Calculated properties

FeOsCl8 (space group C2/c, monoclinic)
functional: r²SCAN with spin-orbit coupling in second variation
orbital contribution μ_L to the moment of the most magnetic atom in r²SCAN: 0.024 μB

monoclinic Y2O3 (space group C2/m)
functional: diffusion Monte Carlo on cohesion (with LDA's fixed nodes)
atomisation energy per atom calculated with diffusion QMC: 7.19 eV atom⁻¹
experiment: Y2O3 (cubic, Ia-3): cohesive energy = 7.2726 eV per atom (0 K)